Computed values

Compound  Symmetry  Case  Functional  Remark  Result
Cu5Gd  P6/mmm  (0001) in-plane biaxial strain of +2%, no out-of-plane cell relaxation  DFT (PBE)  -  D(E_F) 0.659 states/eV per atom; electron spin polarization in an energy window around E_F 5.70 %
Al2PBi  P3m1  (11-20) in-plane biaxial strain of +1.6%  DFT (PBEsol)  -  V/N 26.2 Å3/atom
GaP (gallium monophosphide)  P63/mmc  -  DFT (PBE)  -  DOS near E_F (about ±0.2 eV) 0.383 states/eV per atom; ΔE relative to R-3m 327.6 meV/atom
WMoO4  Cmmm  -  DFT (PBE)  -  ΔE_f -1.88 eV/atom
Ga4N3As  P3m1  -  DFT (PBE)  -  crystallographic density D_x 5.745 g cm⁻³; average nearest-neighbour interatomic distance 2.032 Å; unit cell dimension a 3.394 Å; length of lattice vector c 11.47 Å; avg. NN distance at the N site (4 neighbors) 2.027 Å
Al2GaLuO6  R3  -  DFT (PBE)  -  hole conductivity effective mass (directional harmonic mean) 1.661 m0
Cd2AsI  P3m1  -  PET-OMAD-S+D3(BJ) (machine-learned potential)  -  lowest optical-branch frequency at the BZ center (negative for an imaginary mode) 35.92 1/cm
Co2GeSi  Pmma  same cell size and shape as Pt2GeSi  DFT (PBE)  -  DOS near E_F (about ±0.2 eV) 1.268 states/eV per atom; electron spin polarization in an energy window around E_F -79.50 %; maximum spin magnetic moment on a single atom 0.857 μB
PdPt2Ni9  Cmmm  -  PET-OMat-S (machine-learned potential)  without LO-TO splitting  highest-frequency Γ mode without LO–TO splitting 260 1/cm
Zr2SrBaO6  Amm2  (100) in-plane biaxial strain of -3%  DFT (PBEsol)  -  theoretical minimum vertical band gap 3.347 eV
LaPtBi (lanthanum platinum bismuthide)  F-43m  same cell size and shape as DyPtBi  DFT (LDA)  -  theoretical energy gap 0.00 eV
BAs (boron monoarsenide)  -  nanosheet  RPBE  -  theoretical minimum vertical band gap 0.793 eV